Relaxed structures from a DFT study of these cases:
- (2,4-dimethylpentadienyl)(ethylcyclopentadienyl)ruthenium adsorbed on a full inhibitor layer of aniline (bound by aniline → C6H6N* + ½ H2; 5.4 per nm²) on bare Cu(111)
- the reaction Ru(EtCp)(dmpd) → Ru(dmpd)* + EtCp* (Ru(EtCp)(dmpd) = (2,4-dimethylpentadienyl)(ethylcyclopentadienyl)ruthenium) at a full inhibitor layer of aniline (bound by aniline → C6H6N* + ½ H2; 5.4 per nm²) on bare Cu(111)
- the reaction [C6H6N]* + Ru(EtCp)(dmpd) → dmpd* + [C6H6N]Ru(EtCp) (Ru(EtCp)(dmpd) = (2,4-dimethylpentadienyl)(ethylcyclopentadienyl)ruthenium) at a full inhibitor layer of aniline (bound by aniline → C6H6N* + ½ H2; 5.4 per nm²) on bare Cu(111)
- (2,4-dimethylpentadienyl)(ethylcyclopentadienyl)ruthenium adsorbed on a full inhibitor layer of aniline (bound by aniline → C6H6N* + ½ H2; 5.4 per nm²), less one molecule per cell, on bare Cu(111)
- the reaction Ru(EtCp)(dmpd) → C14H19Ru* + H* (by C-H scission; Ru(EtCp)(dmpd) = (2,4-dimethylpentadienyl)(ethylcyclopentadienyl)ruthenium) at a full inhibitor layer of aniline (bound by aniline → C6H6N* + ½ H2; 5.4 per nm²), less one molecule per cell, on bare Cu(111)
- the reaction [C6H6N]* + Ru(EtCp)(dmpd) → dmpd* + [C6H6N]Ru(EtCp) (Ru(EtCp)(dmpd) = (2,4-dimethylpentadienyl)(ethylcyclopentadienyl)ruthenium) at a full inhibitor layer of aniline (bound by aniline → C6H6N* + ½ H2; 5.4 per nm²), less one molecule per cell, on bare Cu(111)

They can include metastable forms and reference structures, such as a clean host or a free molecule. Learned potentials proposed many of the starting structures, and made any amorphous part.

A slab (C62Cu108H68N8Ru), relaxed in r2SCAN+rVV10 with the first 54 atoms held:
247
Lattice="13.0813 0 0 -6.5407 11.3288 0 0 0 32.5" pbc="T T F"
Cu 2.907 0 6
Cu 7.267 0 6
Cu 11.628 0 6
Cu 0.727 1.259 6
Cu 5.087 1.259 6
Cu 9.448 1.259 6
Cu -1.454 2.518 6
Cu 2.907 2.518 6
Cu 7.267 2.518 6
Cu 0.727 3.776 6
Cu 5.087 3.776 6
Cu 9.448 3.776 6
Cu -1.454 5.035 6
Cu 2.907 5.035 6
Cu 7.267 5.035 6
Cu -3.634 6.294 6
Cu 0.727 6.294 6
Cu 5.087 6.294 6
Cu -1.454 7.553 6
Cu 2.907 7.553 6
Cu 7.267 7.553 6
Cu -3.634 8.811 6
Cu 0.727 8.811 6
Cu 5.087 8.811 6
Cu -5.814 10.07 6
Cu -1.453 10.07 6
Cu 2.907 10.07 6
Cu 1.454 0 8.056
Cu 5.814 0 8.056
Cu 10.174 0 8.056
Cu -0.727 1.259 8.056
Cu 3.634 1.259 8.056
Cu 7.994 1.259 8.056
Cu 1.454 2.518 8.056
Cu 5.814 2.518 8.056
Cu 10.174 2.518 8.056
Cu -0.727 3.776 8.056
Cu 3.634 3.776 8.056
Cu 7.994 3.776 8.056
Cu -2.907 5.035 8.056
Cu 1.454 5.035 8.056
Cu 5.814 5.035 8.056
Cu -0.727 6.294 8.056
Cu 3.634 6.294 8.056
Cu 7.994 6.294 8.056
Cu -2.907 7.553 8.056
Cu 1.454 7.553 8.056
Cu 5.814 7.553 8.056
Cu -5.087 8.811 8.056
Cu -0.727 8.811 8.056
Cu 3.634 8.811 8.056
Cu -2.907 10.07 8.056
Cu 1.454 10.07 8.056
Cu 5.814 10.07 8.056
Cu 8.682 0.003 10.064
Cu 6.528 1.211 10.09
Cu 2.172 1.282 10.14
Cu 10.898 1.257 10.099
Cu 4.347 2.501 10.084
Cu 8.716 2.522 10.084
Cu 10.895 3.746 10.09
Cu 2.182 3.78 10.109
Cu 6.491 3.75 10.093
Cu 0.016 5.045 10.079
Cu 4.326 5.008 10.133
Cu 8.745 4.997 10.131
Cu -2.226 6.277 10.096
Cu 2.192 6.318 10.123
Cu 6.561 6.274 10.089
Cu 0.025 7.545 10.132
Cu 4.369 7.541 10.078
Cu -2.192 8.791 10.071
Cu 2.173 8.8 10.077
Cu -0.04 10.044 10.13
Cu 4.387 10.04 10.064
Cu -4.352 10.055 10.114
Cu -6.518 11.32 10.097
Cu -2.229 11.305 10.127
Cu -0.022 2.475 10.16
Cu 8.72 7.543 10.155
Cu 6.54 8.746 10.167
Cu -1.433 5.037 12.025
Cu -1.441 7.498 12.04
Cu 2.92 10.159 11.976
Cu 11.633 0.008 12.063
Cu 5.086 1.216 12.062
Cu 9.417 1.225 12.083
Cu 7.256 2.446 12.064
Cu 0.715 3.761 12.073
Cu 7.257 4.926 12.054
Cu 5.124 6.25 12.054
Cu 3.027 7.661 12.129
Cu 7.262 10.014 12.074
Cu 2.824 0.077 12.2
Cu -1.453 2.532 12.24
Cu 2.956 2.608 12.165
Cu 5.115 3.743 12.233
Cu 9.43 3.663 12.234
Cu 2.847 5.164 12.183
Cu 9.436 6.212 12.247
Cu 0.704 6.299 12.244
Cu -3.615 8.787 12.172
Cu 0.794 8.799 12.175
Cu 5.152 8.819 12.233
Cu -1.55 10.029 12.153
Cu 0.678 11.306 12.231
Cu 0.692 1.241 12.283
Cu 7.278 7.434 12.3
N 3.951 3.323 13.81
N 1.892 5.991 13.83
N 3.885 8.6 13.77
N -2.619 9.366 13.833
N 0.557 10.059 13.763
N 1.822 0.757 13.884
N 10.766 3.312 13.858
H 7.274 4.243 13.947
N 8.374 6.75 13.898
H -2.342 4.317 14.046
H -1.503 6.87 13.998
H 3.394 9.476 13.967
H -0.343 9.621 13.963
H 3.5 4.197 14.078
H 2.331 6.883 14.054
H 7.138 9.668 14.079
H 5.137 0.888 14.18
H 2.281 1.616 14.182
H -3.055 10.226 14.163
H 0.734 3.582 14.267
H -4.299 7.611 14.255
H 11.615 0.793 14.38
H 5.1 6.243 14.358
H 8.349 0.978 14.532
C 7.591 4.643 14.917
C 4.328 2.714 15.018
C 8.143 5.925 15.012
C -1.679 7.373 14.956
C 4.288 8.132 15.031
C -2.252 8.65 14.988
C -5.63 10.115 15.03
C 1.087 10.345 15.039
C 1.52 0.044 15.052
C 4.923 1.452 15.092
C 10.903 2.696 15.11
C 1.561 5.416 15.063
C 0.978 4.152 15.169
C 4.89 6.885 15.218
C 8.218 0.247 15.329
C 11.383 1.389 15.264
H 6.988 2.848 15.905
H 0.429 8.478 15.867
C 7.41 3.837 16.029
H 3.606 9.909 16.025
H -0.906 5.713 16.056
C -1.341 6.701 16.12
H 6.778 8.417 16.127
C 0.875 9.439 16.087
C 4.082 3.393 16.22
H 3.62 4.37 16.188
H 10.242 4.438 16.174
H 2.298 7.093 16.197
C 4.051 8.931 16.159
C 7.23 9.396 16.191
C 1.867 0.568 16.309
C 5.257 0.898 16.32
C 10.631 3.433 16.273
C 1.845 6.112 16.251
C 8.485 6.371 16.299
C -2.474 9.217 16.251
H -2.932 10.195 16.311
H 2.35 1.535 16.363
C 0.694 3.606 16.409
H -4.168 7.357 16.417
H -0.824 11.252 16.357
C 11.622 0.867 16.526
H 0.247 2.627 16.463
C 5.215 6.451 16.494
C 8.517 0.586 16.64
H 5.676 5.484 16.619
H 5.479 11.195 16.614
H 8.917 1.567 16.847
C 7.752 4.299 17.296
C 4.429 2.844 17.442
C 8.284 5.577 17.419
C -1.552 7.287 17.363
C 4.371 8.488 17.43
C -2.124 8.552 17.415
C 1.187 9.78 17.392
C -5.505 9.928 17.429
C 5.014 1.585 17.503
C 10.872 2.907 17.532
C 1.556 5.562 17.489
C -4.927 11.19 17.476
C 0.974 4.304 17.579
C 4.954 7.24 17.609
C 11.383 1.621 17.671
C 1.73 11.028 17.68
H 7.613 3.66 18.16
H 0.998 9.061 18.183
H -1.279 6.754 18.266
H 4.173 9.136 18.277
H 7.391 9.36 18.334
H 1.889 0.301 18.428
H 4.243 3.4 18.353
H 10.661 3.516 18.405
H 8.562 5.966 18.393
H 1.789 6.133 18.382
H -2.312 9.035 18.368
H 5.286 1.149 18.457
H 0.723 3.869 18.54
H 11.594 1.206 18.65
H 5.223 6.885 18.597
H 1.959 11.313 18.701
H 2.39 2.396 19.319
H 5.672 4.612 19.778
H 6.56 3.032 20.015
H 4.029 5.343 19.979
C 2.51 2.241 20.38
C 4.824 4.758 20.437
H 3.601 0.298 20.487
H 6.413 1.342 20.639
C 6.212 2.396 20.816
C 3.133 1.124 21.004
H 1.54 4.051 21.288
C 2.065 3.116 21.426
Ru 4.24 2.975 21.499
C 4.995 4.963 21.84
H 3.293 6.247 22.058
C 6.281 2.795 22.184
C 3.068 1.298 22.416
H 4.817 6.981 22.543
C 5.772 4.056 22.62
C 4.242 6.049 22.559
C 2.404 2.535 22.689
H 6.539 0.802 22.931
H 3.465 0.614 23.152
C 6.751 1.827 23.237
H 7.835 1.909 23.368
H 4.041 5.793 23.6
H 5.779 4.23 23.693
H 1.934 4.174 23.941
C 2.03 3.088 24.029
H 6.277 2.006 24.204
H 1.032 2.717 24.293
H 4.007 3.1 24.9
C 3.006 2.741 25.145
H 3.068 1.662 25.298
H 2.696 3.191 26.089

A slab (C62Cu108H68N8Ru), relaxed in r2SCAN+rVV10 with the first 54 atoms held:
247
Lattice="13.0813 0 0 -6.5407 11.3288 0 0 0 32.5" pbc="T T F"
Cu 2.907 0 6
Cu 7.267 0 6
Cu 11.628 0 6
Cu 0.727 1.259 6
Cu 5.087 1.259 6
Cu 9.448 1.259 6
Cu -1.454 2.518 6
Cu 2.907 2.518 6
Cu 7.267 2.518 6
Cu 0.727 3.776 6
Cu 5.087 3.776 6
Cu 9.448 3.776 6
Cu -1.454 5.035 6
Cu 2.907 5.035 6
Cu 7.267 5.035 6
Cu -3.634 6.294 6
Cu 0.727 6.294 6
Cu 5.087 6.294 6
Cu -1.454 7.553 6
Cu 2.907 7.553 6
Cu 7.267 7.553 6
Cu -3.634 8.811 6
Cu 0.727 8.811 6
Cu 5.087 8.811 6
Cu -5.814 10.07 6
Cu -1.453 10.07 6
Cu 2.907 10.07 6
Cu 1.454 0 8.056
Cu 5.814 0 8.056
Cu 10.174 0 8.056
Cu -0.727 1.259 8.056
Cu 3.634 1.259 8.056
Cu 7.994 1.259 8.056
Cu 1.454 2.518 8.056
Cu 5.814 2.518 8.056
Cu 10.174 2.518 8.056
Cu -0.727 3.776 8.056
Cu 3.634 3.776 8.056
Cu 7.994 3.776 8.056
Cu -2.907 5.035 8.056
Cu 1.454 5.035 8.056
Cu 5.814 5.035 8.056
Cu -0.727 6.294 8.056
Cu 3.634 6.294 8.056
Cu 7.994 6.294 8.056
Cu -2.907 7.553 8.056
Cu 1.454 7.553 8.056
Cu 5.814 7.553 8.056
Cu -5.087 8.811 8.056
Cu -0.727 8.811 8.056
Cu 3.634 8.811 8.056
Cu -2.907 10.07 8.056
Cu 1.454 10.07 8.056
Cu 5.814 10.07 8.056
Cu 8.683 0.004 10.063
Cu 6.528 1.214 10.086
Cu 2.171 1.283 10.142
Cu 10.898 1.256 10.1
Cu 4.346 2.503 10.085
Cu 8.716 2.522 10.086
Cu 10.894 3.745 10.092
Cu 2.182 3.78 10.111
Cu 6.49 3.752 10.096
Cu 0.016 5.044 10.079
Cu 4.325 5.007 10.135
Cu 8.744 4.995 10.133
Cu -2.226 6.276 10.095
Cu 2.191 6.318 10.124
Cu 6.561 6.273 10.09
Cu 0.024 7.544 10.132
Cu 4.368 7.54 10.079
Cu -2.194 8.79 10.069
Cu 2.172 8.8 10.079
Cu -0.041 10.045 10.126
Cu 4.387 10.039 10.065
Cu -4.353 10.055 10.115
Cu -6.518 11.319 10.098
Cu -2.23 11.307 10.123
Cu -0.023 2.474 10.16
Cu 8.72 7.542 10.155
Cu 6.539 8.745 10.167
Cu -1.432 5.037 12.024
Cu -1.445 7.498 12.041
Cu 2.919 10.159 11.976
Cu 11.632 0.007 12.065
Cu 5.083 1.218 12.06
Cu 9.418 1.225 12.085
Cu 7.255 2.45 12.064
Cu 0.715 3.76 12.073
Cu 7.256 4.927 12.06
Cu 5.122 6.249 12.055
Cu 3.024 7.663 12.132
Cu -1.56 10.031 12.141
Cu 7.262 10.013 12.077
Cu 2.823 0.078 12.202
Cu -1.453 2.53 12.244
Cu 2.958 2.61 12.171
Cu 5.116 3.742 12.242
Cu 9.43 3.662 12.241
Cu 2.845 5.163 12.186
Cu 9.437 6.208 12.246
Cu 0.703 6.301 12.244
Cu -3.619 8.785 12.173
Cu 0.785 8.8 12.175
Cu 5.153 8.818 12.231
Cu 0.679 11.317 12.214
Cu 0.69 1.24 12.284
Cu 7.276 7.433 12.299
N 0.536 10.074 13.733
N 3.963 3.317 13.826
N 1.887 5.989 13.831
N 3.894 8.598 13.771
N -2.621 9.366 13.833
N 1.821 0.753 13.885
N 10.762 3.307 13.861
N 8.376 6.739 13.894
H -0.385 9.682 13.938
H 7.308 4.216 13.975
H -2.334 4.313 14.049
H -1.517 6.864 14.01
H 3.41 9.476 13.974
H 3.507 4.19 14.09
H 2.33 6.878 14.058
H 7.135 9.662 14.106
H 5.196 0.906 14.209
H 2.277 1.615 14.18
H -4.298 7.604 14.244
H -3.057 10.227 14.16
H 0.702 3.589 14.257
H 5.108 6.233 14.34
H 11.612 0.79 14.39
H 8.314 0.984 14.565
C 7.608 4.637 14.942
C 4.333 2.712 15.037
C 8.147 5.926 15.017
C -1.688 7.374 14.965
C 4.298 8.119 15.027
C -2.254 8.654 14.991
C 1.088 10.324 15.009
C 1.519 0.048 15.059
C 4.949 1.459 15.119
C 10.891 2.691 15.116
C 1.552 5.41 15.061
C -5.63 10.118 15.051
C 0.958 4.15 15.161
C 4.895 6.869 15.204
C 8.207 0.221 15.335
C 11.372 1.385 15.273
H 0.457 8.421 15.766
H 7.007 2.86 15.965
C 0.9 9.375 16.019
H 3.631 9.892 16.034
C 7.422 3.855 16.071
H -0.918 5.717 16.074
C -1.349 6.708 16.133
C 4.051 3.381 16.238
H 3.571 4.349 16.201
H 10.224 4.434 16.175
H 2.306 7.073 16.203
H 6.781 8.434 16.172
C 4.066 8.909 16.161
C 7.233 9.414 16.223
C 1.869 0.585 16.31
C 10.612 3.428 16.277
C 1.844 6.096 16.252
C 8.487 6.397 16.296
C -2.474 9.229 16.251
H -2.93 10.207 16.306
C 5.267 0.907 16.352
H 2.348 1.554 16.352
H 0.231 2.618 16.449
C 0.682 3.596 16.399
H -4.168 7.385 16.396
H -0.797 11.267 16.395
C 11.607 0.865 16.536
C 5.208 6.419 16.477
H 5.665 5.449 16.594
H 5.467 11.195 16.628
C 8.525 0.509 16.655
H 8.913 1.488 16.898
C 7.75 4.346 17.331
C 1.238 9.662 17.329
C 8.281 5.625 17.43
C -1.557 7.301 17.373
C 4.373 8.451 17.431
C -2.127 8.567 17.419
C 4.983 1.582 17.533
C 4.376 2.83 17.465
C 10.847 2.904 17.538
C 1.561 5.538 17.488
C -5.497 9.959 17.455
C -4.919 11.222 17.486
C 0.979 4.28 17.573
C 4.941 7.194 17.6
C 11.359 1.62 17.68
C 1.775 10.902 17.66
H 1.074 8.905 18.088
H 7.601 3.733 18.212
H -1.285 6.775 18.28
H 4.173 9.092 18.283
H 1.905 0.349 18.429
H 4.143 3.39 18.365
H 10.629 3.514 18.408
H 8.558 6.033 18.397
H 1.805 6.098 18.385
H -2.32 9.05 18.371
H 7.402 9.4 18.366
H 5.243 1.135 18.486
H 0.751 3.83 18.533
H 5.193 6.822 18.587
H 11.561 1.204 18.66
H 2.017 11.144 18.689
H 7.304 1.833 19.265
H -0.5 10.468 19.36
H 8.908 2.007 20.076
C 7.843 1.864 20.209
H 5.279 2.693 20.221
H 1.649 9.211 20.386
C -0.321 10.285 20.41
H 4.029 0.673 20.491
H 6.03 4.214 20.671
C 0.832 9.639 20.947
C 5.831 3.193 21.017
H -3.25 10.507 21.005
C 7.127 2.478 21.285
C -2.542 11.286 21.318
H 9.952 1.309 21.406
C -1.191 10.661 21.475
Ru 7.37 0.36 21.68
H 5.194 3.251 21.901
C 9.427 0.768 22.182
H 2.529 1.139 22.386
C 0.681 9.631 22.374
C 3.476 0.634 22.578
C 7.543 2.319 22.639
H 3.471 11.285 22.609
C -0.559 10.258 22.692
H 4.193 1.371 22.945
C 8.566 1.439 23.104
H 1.378 9.205 23.08
H 6.874 2.721 23.396
H -3.232 11.236 23.376
H -0.957 10.395 23.686
C 8.619 1.129 24.575
H 8.972 0.11 24.737
H 7.644 1.239 25.053
H 9.322 1.801 25.077

A slab (C62Cu108H68N8Ru), relaxed in r2SCAN+rVV10 with the first 54 atoms held:
247
Lattice="13.0813 0 0 -6.5407 11.3288 0 0 0 32.5" pbc="T T F"
Cu 2.907 0 6
Cu 7.267 0 6
Cu 11.628 0 6
Cu 0.727 1.259 6
Cu 5.087 1.259 6
Cu 9.448 1.259 6
Cu -1.454 2.518 6
Cu 2.907 2.518 6
Cu 7.267 2.518 6
Cu 0.727 3.776 6
Cu 5.087 3.776 6
Cu 9.448 3.776 6
Cu -1.454 5.035 6
Cu 2.907 5.035 6
Cu 7.267 5.035 6
Cu -3.634 6.294 6
Cu 0.727 6.294 6
Cu 5.087 6.294 6
Cu -1.454 7.553 6
Cu 2.907 7.553 6
Cu 7.267 7.553 6
Cu -3.634 8.811 6
Cu 0.727 8.811 6
Cu 5.087 8.811 6
Cu -5.814 10.07 6
Cu -1.453 10.07 6
Cu 2.907 10.07 6
Cu 1.454 0 8.056
Cu 5.814 0 8.056
Cu 10.174 0 8.056
Cu -0.727 1.259 8.056
Cu 3.634 1.259 8.056
Cu 7.994 1.259 8.056
Cu 1.454 2.518 8.056
Cu 5.814 2.518 8.056
Cu 10.174 2.518 8.056
Cu -0.727 3.776 8.056
Cu 3.634 3.776 8.056
Cu 7.994 3.776 8.056
Cu -2.907 5.035 8.056
Cu 1.454 5.035 8.056
Cu 5.814 5.035 8.056
Cu -0.727 6.294 8.056
Cu 3.634 6.294 8.056
Cu 7.994 6.294 8.056
Cu -2.907 7.553 8.056
Cu 1.454 7.553 8.056
Cu 5.814 7.553 8.056
Cu -5.087 8.811 8.056
Cu -0.727 8.811 8.056
Cu 3.634 8.811 8.056
Cu -2.907 10.07 8.056
Cu 1.454 10.07 8.056
Cu 5.814 10.07 8.056
Cu 10.888 1.211 10.049
Cu 6.54 1.232 10.062
Cu 2.191 1.282 10.135
Cu 0.014 2.48 10.086
Cu 4.351 2.502 10.086
Cu 8.733 2.525 10.101
Cu 2.178 3.796 10.097
Cu 6.493 3.756 10.099
Cu 10.899 3.754 10.099
Cu -0.04 5.043 10.134
Cu 4.32 5.01 10.124
Cu 8.742 5.003 10.126
Cu 2.173 6.337 10.11
Cu 6.565 6.282 10.087
Cu 0.01 7.545 10.134
Cu 4.36 7.543 10.053
Cu -2.181 8.789 10.1
Cu 2.144 8.831 10.105
Cu 6.552 8.755 10.124
Cu 4.33 10.029 10.087
Cu -4.333 10.059 10.106
Cu -6.519 11.31 10.082
Cu 2.169 11.279 10.089
Cu -2.217 6.245 10.152
Cu -4.344 7.551 10.161
Cu -0.039 10.038 10.153
Cu -2.208 11.289 10.151
Cu 9.458 1.201 12.024
Cu 11.642 2.401 12.029
Cu 5.113 6.263 12.034
Cu 7.295 10.017 12.049
Cu 5.098 11.281 12.029
Cu 7.229 0.024 12.082
Cu 5.11 1.234 12.064
Cu 7.286 2.482 12.072
Cu 0.696 3.714 12.058
Cu 7.259 4.949 12.059
Cu 2.818 5.189 12.146
Cu -1.469 7.455 12.066
Cu 3.012 7.722 12.065
Cu 5.204 8.804 12.121
Cu 2.861 0.093 12.187
Cu 0.713 1.23 12.238
Cu 2.972 2.65 12.156
Cu 5.129 3.763 12.24
Cu 0.654 6.248 12.204
Cu 9.39 6.26 12.229
Cu -3.57 8.834 12.193
Cu 0.719 8.823 12.202
Cu 9.463 3.668 12.277
Cu -1.483 4.899 12.291
Cu 7.277 7.462 12.284
Cu -1.456 10.036 12.31
N 3.876 8.824 13.533
H 3.363 9.702 13.553
H 1.783 11.302 13.587
N 3.906 3.486 13.809
N 1.86 6.029 13.791
N 1.842 0.804 13.851
N 8.323 6.822 13.924
H 2.271 6.948 13.949
N -2.641 9.466 13.904
H 11.614 1.688 14.003
N 10.517 4.193 13.971
H 3.48 4.384 14.033
H 2.296 1.671 14.13
H 7.141 4.354 14.091
H -1.499 7.01 14.127
N 0.805 8.883 14.115
H 7.161 9.716 14.117
H 4.945 1.032 14.214
H -4.319 7.681 14.247
H -3.106 10.325 14.193
H 10.083 5.046 14.32
H 5.024 6.514 14.304
H 0.714 3.658 14.42
H 0.484 8.037 14.572
C 1.347 11.166 14.594
C 4.172 8.429 14.836
C 1.464 0.164 15.032
C 11.355 2.111 14.977
C 4.2 2.888 15.035
C 7.402 4.821 15.046
C 0.941 9.875 14.997
C 4.717 1.595 15.123
H 8.108 1.909 15.072
C 10.778 3.392 15.063
C 1.511 5.561 15.059
C 7.991 6.092 15.074
C 4.751 7.185 15.122
C -1.741 7.498 15.078
C -2.334 8.768 15.076
C -5.694 10.238 15.053
C 0.937 4.304 15.272
C 7.959 0.909 15.476
H 3.457 10.247 15.714
C 3.874 9.264 15.922
H 12.167 0.401 15.99
H 2.219 7.336 16.046
C 11.649 1.343 16.109
H 6.651 3.156 16.148
C 3.938 3.572 16.234
C 7.131 4.122 16.215
H 3.543 4.577 16.192
H -0.982 5.859 16.208
C 1.773 6.361 16.187
H 6.583 8.653 16.223
C 7.048 9.626 16.247
C 1.725 0.774 16.271
H 2.209 1.741 16.286
C 8.281 6.624 16.343
C -1.45 6.832 16.256
C -2.658 9.314 16.332
C 4.921 1.001 16.352
C 10.441 3.837 16.368
C 4.972 6.789 16.43
H -4.344 7.601 16.406
C 0.723 9.689 16.401
H -3.166 10.266 16.373
H -1.248 11.319 16.38
H 9.956 4.797 16.477
C 0.673 3.868 16.559
H 5.414 5.823 16.618
Cu 9.698 0.933 16.682
H 0.262 2.883 16.7
H 0.433 8.705 16.75
C 7.741 0.704 16.866
C 4.092 8.864 17.229
C 0.874 10.713 17.291
C 11.344 1.828 17.408
C 1.377 0.164 17.466
H 7.534 1.543 17.524
C 4.656 1.68 17.537
C 4.169 2.979 17.465
C 10.713 3.093 17.496
C 7.428 4.665 17.462
C 1.501 5.916 17.469
C 8.002 5.93 17.51
C -1.748 7.403 17.491
C 4.635 7.615 17.498
C -2.361 8.65 17.514
C -5.779 10.246 17.468
C 0.949 4.658 17.669
H 3.848 9.54 18.04
H 11.703 1.306 18.287
H 1.735 6.561 18.309
H 0.686 10.547 18.346
H 1.603 0.673 18.398
H 3.953 3.543 18.367
H 7.195 4.115 18.367
H -1.516 6.87 18.406
H 7.03 9.751 18.394
H 4.821 1.194 18.492
H 10.443 3.494 18.467
H 8.247 6.391 18.462
H 4.81 7.292 18.518
H -2.638 9.115 18.456
H 0.74 4.288 18.667
H 2.888 11.27 19.186
H 1.82 8.816 19.66
H -0.794 10.332 19.916
C 2.911 10.725 20.12
H 12.532 0.394 20.187
C 2.361 9.423 20.372
H 5.627 0.671 20.609
H 10.514 1.837 20.761
C -0.572 10.985 20.757
C 12.39 0.837 21.176
H -0.119 1.765 21.218
H -0.891 8.376 21.25
C 3.565 11.163 21.318
H 6.592 1.977 21.442
C 10.906 1.088 21.456
C 2.679 9.062 21.712
Ru 1.396 10.9 21.664
H 12.811 0.143 21.906
C -0.656 10.355 22.035
C 7.412 1.63 22.055
H 8.219 2.355 22.136
H 2.399 8.143 22.205
H -2.236 8.919 22.246
C -1.146 8.937 22.151
C 3.415 10.133 22.292
H 10.787 1.5 22.462
H -0.719 8.423 23.014
C 7.194 0.849 23.232
C -0.147 10.995 23.204
H 3.79 10.171 23.305
H -0.159 10.406 24.117
H 8.9 1.625 24.276
C 7.939 1.161 24.502
H 8.116 0.269 25.106
H 7.37 1.874 25.107
